First-principles data

With r2SCAN + SOC, we obtain for electrons in SrGeV2O8 (space group C2/c) a Seebeck coefficient (1e+18 cm⁻³ doping, 300 K) of -734 μV/K, a Seebeck coefficient (1e+19 cm⁻³ doping, 300 K) of -536 μV/K, a Seebeck coefficient (1e+20 cm⁻³ doping, 300 K) of -338 μV/K and a Seebeck coefficient (1e+21 cm⁻³ doping, 300 K) of -149 μV/K.
Calculations on p-type transport in YSbF8 (space group P2_1/m) with r2SCAN + SOC (remark: The holes are so heavy that they may hop rather than move in bands, which the calculation assumes) yield a Seebeck coefficient (1e+18 cm⁻³ doping, 300 K) of 792 μV/K, a Seebeck coefficient (1e+19 cm⁻³ doping, 300 K) of 594 μV/K, a Seebeck coefficient (1e+20 cm⁻³ doping, 300 K) of 395 μV/K and a Seebeck coefficient (1e+21 cm⁻³ doping, 300 K) of 197 μV/K.
With r2SCAN + SOC, we obtain for free carriers (electrons) in CuAuGa2S4 (space group I-4) (remark: The undoped crystal's own electrons and holes change the coefficient by 10 μV/K or more up to 10¹⁸ per cm³ at 900 K, and the second set's often at heavier doping and lower temperature too. Those values hang on the gap, and on giving electrons and holes the same relaxation time. r2SCAN usually makes a gap too narrow. HSE06 gives these bands a gap of 1.59 eV) a Seebeck coefficient (1e+18 cm⁻³ doping, 300 K) of -242 μV/K, a Seebeck coefficient (1e+19 cm⁻³ doping, 300 K) of -89 μV/K and a Seebeck coefficient (1e+20 cm⁻³ doping, 300 K) of -26 μV/K.
With HSE06 + SOC, we obtain for p-type transport in IrSbSe4 (space group C2/m) a Seebeck coefficient (1e+18 cm⁻³ doping, 300 K) of 479 μV/K, a Seebeck coefficient (1e+19 cm⁻³ doping, 300 K) of 284 μV/K, a Seebeck coefficient (1e+20 cm⁻³ doping, 300 K) of 111 μV/K and a Seebeck coefficient (1e+21 cm⁻³ doping, 300 K) of 43 μV/K.